Calculated properties

trigonal NbMoZrN₃ [P3m1] was studied in HSE, where its atomic volume equals 11 Å^3/atom. Within GGA-PBEsol, Mg2SeTe [P3m1] (at 1.5 GPa) is found to have a lowest zone-centre optic mode frequency (negative when imaginary) of 42.14 cm⁻¹, a mean phonon thermal conductivity κph at a temperature of 300 K of 5.931 W/(m K), a lattice thermal conductivity perpendicular to the c axis at 300 K of 6.183 W/(m K), a κph ∥ c at 300 K of 5.425 W/(m K) and a κl,avg (300 K, no isotope scattering) of 6.124 W/(m K). orthorhombic GaRuAl [Cmcm] was studied in GGA-PBEsol, where its atomic volume equals 14 Å^3/atom. Within HSE, monoclinic HgZnCd₃Se₃Te₂ [Cm] is found to have a calculated Eg of 0.8 eV.